* a-InGaZnO (In:Ga:Zn = 1:1:4), O atom (bonded to 1 Ga and 3 Zn at 1.85 to 2.02 Å), pristine, quenched model 1: HSE06 on r2SCAN geometries (remark: such values missed their lab check; a learned potential made the glass) quadrupole coupling C_Q of ¹⁷O 2.98 MHz
* InGaZnO4 in the amorphous phase, O atom (bonded to 1 In, 1 Ga and 1 Zn; 3.47 Å from the defect) at an O vacancy holding one H (charge -1; as H on metal; the missing O was bonded to 3 In and 1 Ga; nearest metals Ga at 2.0 Å, Ga at 2.2 Å, In at 2.3 Å, In at 2.3 Å and In at 2.9 Å): LAK on r2SCAN geometries (remark: such values missed their lab check; a learned potential made the glass; metals trap two of the electrons, and in HSE06 such forms are almost never as stable as charge +1; includes a lasting rearrangement of the glass) quadrupole coupling C_Q of ¹⁷O 4.78 MHz
* a-InGaZnO (In:Ga:Zn = 5:1:3), O atom (bonded to 2 In and 1 Zn; 2.60 Å from the defect) at an O vacancy (charge +2; the missing O was bonded to 4 In; nearest metals In at 2.2 Å, In at 2.4 Å, In at 2.4 Å, In at 2.4 Å and Zn at 3.6 Å): r2SCAN (remark: such values missed their lab check; a learned potential made the glass) quadrupole coupling C_Q of ¹⁷O 4.99 MHz, field-gradient asymmetry η 0.67
* a-InGaZnO (In:Ga:Zn = 3:1:2), O atom (of a hydroxyl; neighbours In at 2.17 Å (which has 6 O), In at 2.19 Å (5 O); H at 0.981 Å; 0.98 Å from the defect) at interstitial H (charge -1; as a hydroxyl; nearest metals In at 2.6 Å, In at 2.7 Å, In at 3.0 Å, In at 3.0 Å and In at 3.1 Å): r2SCAN (remark: such values missed their lab check; a learned potential made the glass; the structure isn't a minimum in HSE06; it may ionize in a larger cell; metals trap two of the electrons, and in HSE06 such forms are almost never as stable as charge +1; includes a lasting rearrangement of the glass) quadrupole coupling C_Q of ¹⁷O -5.70 MHz, field-gradient asymmetry η 0.57
* amorphous Ga2O3, O atom (bonded to 3 Ga; 3.52 Å from the defect) at interstitial H (charge +1; as a hydroxyl; nearest metals Ga at 2.4 Å, Ga at 2.5 Å, Ga at 2.7 Å, Ga at 3.1 Å and Ga at 3.3 Å): r2SCAN (remark: such values missed their lab check; a learned potential made the glass; includes a lasting rearrangement of the glass) quadrupole coupling C_Q of ¹⁷O 5.25 MHz, field-gradient asymmetry η 0.71
* amorphous In-Ga-Zn oxide (In:Ga:Zn = 1:3:6), O atom (bonded to 4 Zn; 3.16 Å from the defect) at an O vacancy holding one H (charge -1; as H on metal; the missing O was bonded to 1 Ga and 3 Zn; nearest metals Ga at 1.8 Å, Zn at 1.9 Å, Zn at 2.2 Å, Zn at 2.6 Å and Zn at 3.3 Å): r2SCAN (remark: such values missed their lab check; a learned potential made the glass; metals trap two of the electrons, and in HSE06 such forms are almost never as stable as charge +1; the sign means little, as η is near 1) quadrupole coupling C_Q of ¹⁷O 2.18 MHz, field-gradient asymmetry η 0.94
* amorphous indium gallium oxide with an atomic In:Ga ratio of 3:1, O atom (bonded to 1 In and 2 Ga at 1.85 to 2.19 Å), pristine, quenched model 4: r2SCAN (remark: such values missed their lab check; a learned potential made the glass) quadrupole coupling C_Q of ¹⁷O -4.84 MHz, field-gradient asymmetry η 0.29
* amorphous Ga-Zn oxide (Ga:Zn = 1:5), O atom (bonded to 2 Ga and 1 Zn; 2.74 Å from the defect) at interstitial H (charge +1; as a hydroxyl; nearest metals Zn at 2.4 Å, Zn at 2.5 Å, Zn at 2.5 Å, Zn at 2.6 Å and Zn at 2.6 Å): HSE06 on r2SCAN geometries (remark: such values missed their lab check; a learned potential made the glass) quadrupole coupling C_Q of ¹⁷O 5.29 MHz
* In2O3 in the amorphous phase, O atom (bonded to 4 In at 2.14 to 2.29 Å), pristine, quenched model 3: HSE06 on r2SCAN geometries (remark: such values missed their lab check; a learned potential made the glass) quadrupole coupling C_Q of ¹⁷O -2.05 MHz
* amorphous In-Zn oxide (In:Zn = 1:5), O atom (bonded to 2 In and 2 Zn; 3.11 Å from the defect) at an O vacancy holding one H (charge -1; as H on metal; the missing O was bonded to 3 In; nearest metals In at 2.1 Å, In at 2.1 Å, In at 2.3 Å, In at 3.5 Å and Zn at 3.5 Å): HSE06 on r2SCAN geometries (remark: such values missed their lab check; a learned potential made the glass; it may ionize in a larger cell; metals trap two of the electrons, and in HSE06 such forms are almost never as stable as charge +1; the sign means little, as η is near 1) quadrupole coupling C_Q of ¹⁷O 1.77 MHz
* amorphous indium zinc oxide with an atomic In:Zn ratio of 1:2, O atom (bonded to 1 In and 3 Zn; 3.62 Å from the defect) at interstitial H (charge +1; as a hydroxyl; nearest metals Zn at 2.5 Å, In at 2.5 Å, In at 2.7 Å, In at 2.7 Å and In at 2.8 Å): r2SCAN (remark: such values missed their lab check; a learned potential made the glass) quadrupole coupling C_Q of ¹⁷O -4.36 MHz, field-gradient asymmetry η 0.56
* a-InGaZnO (In:Ga:Zn = 3:1:1), O atom (bonded to 2 In and 1 Ga at 1.83 to 2.19 Å), pristine, quenched model 4: HSE06 on r2SCAN geometries (remark: such values missed their lab check; a learned potential made the glass) quadrupole coupling C_Q of ¹⁷O 5.77 MHz